Formula & Symmetry & System & Theory & Result \\
\hline
Ti$_6$PdSb & Pm$\bar{3}$, #200 & (110)-oriented surface, top layer PdSb, then 2 Ti and, on the other side, top layer 2 Ti, then 2 Ti and 2 Ti & DFT-r2SCAN & avg. surface energy γ$_s$ 1.93 J m-2; average isotropic surface stress (positive = tensile) 1.7 N/m \\
ordered Mg$_{0.75}$Zn$_{0.25}$O & P4/mmm, #123 & (111)-oriented surface, top layer ZnO, then MgO and, on the other side, top layer MgO, then MgO and MgO & DFT-r2SCAN & avg. surface energy γ$_s$ 1.33 J m-2; E$_{CBM}$ − E$_{SS}$ (lowest unoccupied surface state) 1.07 eV; average isotropic surface stress (positive = tensile) 2.6 N/m \\
stannite copper zinc tin sulphide & - & (101)-oriented surface, top layer half a layer of Zn, then S & DFT-r2SCAN & avg. surface energy γ$_s$ 0.64 J m-2; average isotropic surface stress (positive = tensile) -0.2 N/m \\
Nb$_4$SnC$_2$P & P$\bar{6}$m2, #187 & (0001)-oriented surface, top layer Sn, then Nb and, on the other side, top layer Nb, then C & DFT-r2SCAN & avg. surface energy γ$_s$ 1.65 J m-2; average isotropic surface stress (positive = tensile) 3.1 N/m \\
GdCo2Ge2 & I4/mmm & (001) surface, ending in Ge over 2 Co and, on the other side, ending in Gd over Ge & DFT-r2SCAN & avg. surface energy γ$_s$ 1.44 J m-2; average isotropic surface stress (positive = tensile) 0.1 N/m \\
TeSe$_5$ & C2, #5 & (20$\bar{1}$)-oriented surface, top layer half a layer of Te, then Se & r²SCAN+rVV10 & avg. surface energy γ$_s$ 0.25 J m-2; average isotropic surface stress (positive = tensile) 0.3 N/m \\
Heusler Co$_2$MnSb & - & (100)-oriented surface, top layer MnSb, then 2 Co and, on the other side, top layer 2 Co, then MnSb & DFT-r2SCAN & avg. surface energy γ$_s$ 1.97 J m-2; average isotropic surface stress (positive = tensile) 2.4 N/m \\
Sr$_3$CaIr$_2$O$_9$ & P2$_1$/c, #14 & (100)-oriented surface, top layer O, then Sr, O, O, Ir, O and SrO and, on the other side, top layer Ca, then O and Sr & DFT-r2SCAN & avg. surface energy γ$_s$ 1.39 J m-2; average isotropic surface stress (positive = tensile) 0.6 N/m \\
Pu$_2$Pt$_2$In & P4/mbm, #127 & (110)-oriented surface, top layer 2 In, then Pu and, on the other side, top layer Pu, then Pt & DFT-r2SCAN & avg. surface energy γ$_s$ 1.30 J m-2; average isotropic surface stress (positive = tensile) 0.9 N/m \\
G-phase Hf$_6$Co$_{16}$Si$_7$ & - & (100)-oriented surface, top layer 4 Co, then 4 Co and Hf and, on the other side, top layer Hf$_4$Si$_3$, then 4 Co & DFT-r2SCAN & avg. surface energy γ$_s$ 2.54 J m-2; average isotropic surface stress (positive = tensile) 1.6 N/m \\
Pt$_5$ZnP & P4/mmm, #123 & (101)-oriented surface, top layer Pt, then Pt and ZnP and, on the other side, top layer Pt, then Pt and Pt & DFT-r2SCAN & avg. surface energy γ$_s$ 1.87 J m-2; average isotropic surface stress (positive = tensile) 1.7 N/m \\
CaMg$_2$Ni$_9$ & R$\bar{3}$m, #166 & (10$\bar{1}$1)-oriented surface, top layer Ca, then Ni and, on the other side, top layer Ni, then Mg & DFT-r2SCAN & avg. surface energy γ$_s$ 1.76 J m-2; average isotropic surface stress (positive = tensile) 1.5 N/m \\
AgInSeS & I212121 & (011) surface, ending in Ag over Se and, on the other side, ending in S over In & r²SCAN+rVV10 & avg. surface energy γ$_s$ 0.50 J m-2; average isotropic surface stress (positive = tensile) 0.1 N/m \\
perovskite SrIrO$_3$ & - & (010)-oriented surface, top layer O, then Ir and, on the other side, top layer SrO, then O & DFT-r2SCAN & avg. surface energy γ$_s$ 1.28 J m-2; average isotropic surface stress (positive = tensile) 5.7 N/m \\
UFe₄P₁₂(310) & No. 204 & 2 P termination above U (out of UFe₂), P, 2 P and 2 Fe and, on the other side, P termination above 2 P, 2 Fe (out of UFe₂), 2 P, P and P & DFT-r2SCAN & avg. surface energy γ$_s$ 1.75 J m-2; average isotropic surface stress (positive = tensile) 0.3 N/m \\
La$_2$RuIr$_3$P$_4$ & P$\bar{4}$m2, #115 & (001)-oriented surface, top layer La, then Ir and, on the other side, top layer P, then RuIr & DFT-r2SCAN & avg. surface energy γ$_s$ 1.43 J m-2; average isotropic surface stress (positive = tensile) 0.8 N/m \\
ordered Hf$_{0.875}$Zr$_{0.125}$O$_2$ & I$\bar{4}$m2, #119 & (101)-oriented surface, top layer 2 O, then 2 O and Hf$_3$Zr and, on the other side, top layer 2 O, then 2 O and 4 Hf & DFT-r2SCAN & avg. surface energy γ$_s$ 1.34 J m-2; occupied surface-state energy referenced to the valence band top 0.55 eV; E$_{CBM}$ − E$_{SS}$ (lowest unoccupied surface state) 0.10 eV; average isotropic surface stress (positive = tensile) 5.0 N/m \\
V3B4 & Immm & (011) surface, ending in V over B and, on the other side, ending in V over V and B & DFT-r2SCAN & avg. surface energy γ$_s$ 4.27 J m-2; average isotropic surface stress (positive = tensile) 1.9 N/m \\
Rh2CuGa & Fm-3m & (111) surface, ending in half a plane of Rh over Cu and, on the other side, ending in half a plane of Rh over Ga & DFT-r2SCAN & avg. surface energy γ$_s$ 2.32 J m-2; average isotropic surface stress (positive = tensile) 1.9 N/m \\
Zn2SeS & P-4m2 & (001) surface, ending in half a plane of Zn over S and, on the other side, ending in half a plane of Zn over Se & DFT-r2SCAN & avg. surface energy γ$_s$ 0.68 J m-2; average isotropic surface stress (positive = tensile) -0.3 N/m \\
stannite CuZn2InS4 & I-42m & (110) surface, ending in CuInS2 over S and, on the other side, ending in S over 2 Zn & DFT-r2SCAN & avg. surface energy γ$_s$ 0.54 J m-2; occupied surface-state energy referenced to the valence band top 0.14 eV; average isotropic surface stress (positive = tensile) 0.1 N/m \\
Ta$_3$AlC$_2$ MAX phase & - & (10$\bar{1}$1)-oriented surface, top layer C, then Ta and AlC and, on the other side, top layer C, then AlC & DFT-r2SCAN & avg. surface energy γ$_s$ 2.92 J m-2; average isotropic surface stress (positive = tensile) 1.5 N/m \\
Sr$_2$Fe$_2$OSe$_2$F$_2$ & I4/mmm, #139 & (103)-oriented surface, top layer FeO, then Se and, on the other side, top layer Se, then F & DFT-r2SCAN & avg. surface energy γ$_s$ 0.66 J m-2; occupied surface-state energy referenced to the valence band top 0.25 eV; average isotropic surface stress (positive = tensile) 0.9 N/m \\
ZrFeP & Pnma, #62 & (100)-oriented surface, top layer half a layer of Zr, then Zr and, on the other side, top layer half a layer of Zr, then Fe & DFT-r2SCAN & avg. surface energy γ$_s$ 2.29 J m-2; average isotropic surface stress (positive = tensile) 1.1 N/m \\